DFT results

At the DFT-PBEsol level, Al substituting for Ga (10-fold site) in Mg6Ga5N [R-3c] (1 in 10) shows a ΔE_sub of 0.42 eV.
At the DFT (LDA) level, a C-on-N substitution (C_N) (site 4 of 4) in ordered Ga0.75Al0.25N [R3m] (1/16 substitution) (remark: doubtful: it includes the strain energy of another functional's geometry) shows a ΔE_sub of 5.07 eV.
According to DFT-r2SCAN, an Y-on-Ba substitution (Y_Ba) (14-fold site) in Ba-Sr-In-Al compound Ba4SrInAl5 [P-6m2] (1/12 substitution) (remark: doubtful) has a ΔE_sub of -0.20 eV.
According to DFT (LDA), Ge substituting for Si in FeSi [Pm-3m] (1 in 16) (remark: doubtful: it includes the strain energy of another functional's geometry) has a ΔE_sub of 1.30 eV.
At the r2SCAN+D3(BJ) level, a Bi-on-Se substitution (Bi_Se) (site 2 of 3) in ordered GaTe0.5Se0.375S0.125 [P1] (1/6 substitution) shows a ΔE_sub of 2.02 eV.
According to DFT-HSE06, N substituting for B (6-fold site) in Ru2B3 [P63/mmc] (1 in 24) has a ΔE_sub of 3.09 eV.
According to r2SCAN+SOC, a Ba-on-Sr substitution (Ba_Sr) (site 1 of 2) in lithium strontium ruthenium oxide LiSr3Ru2O9 [P-3] (1/9 substitution) (remark: doubtful: it includes the strain energy of another functional's geometry) has a ΔE_sub of 0.09 eV.
At the DFT-PBEsol level, an Al-on-Sn substitution (Al_Sn) (next to 6 Se) in ordered Sn0.4Ge0.6S0.2Se0.8 [Cm] (1/6 substitution) shows a ΔE_sub of 0.14 eV.